First-principles data

TaPt3S6Se2 (P2/m), -2% biaxial strain in the (100) plane
functional: PBE+D3(BJ)
energy relative to the unstrained structure: 6.700 meV atom⁻¹
average of the two in-plane principal stresses (tension taken as positive): -2.707 GPa

Al2NP (#187)
functional: DFT (LDA)
remark: without LO-TO splitting
highest phonon wavenumber at q = 0 (without LO–TO splitting): 721 cm^-1

AlGaN2 (#156)
functional: PET-OMAD-S (machine-learned potential)
compression modulus: 189 GPa

Hf2ZrTiO8 (#121)
functional: DFT-PBEsol
harmonic mean of the directional hole effective masses: 1.544 mₑ

Cd3Bi2S2Cl8 (#12)
functional: PBE+D3
compression modulus: 29 GPa

Th2Co17 (#166), -1.5% uniaxial strain along [11-20]
functional: DFT-PBEsol
unit cell dimension a: 8.250 Å
cell parameter along the c axis: 12.02 Å
mass per unit volume: 10.42 g/cm^3
avg. NN distance rNN: 2.402 Å
minimum first-shell coordination distance d_min of Co: 2.330 Å
maximum distance from Co to its first-shell neighbors: 2.969 Å

wurtzite cadmium selenide (#186)
functional: revPBE+D3
enthalpy of formation: -0.62 eV atom⁻¹
measured: formation enthalpy = -144.8 kJ/mol

TiTaSi4 (#38), +1.5% biaxial strain in the (001) plane
functional: DFT (LDA)
cell volume per atom: 14.2 Å3/atom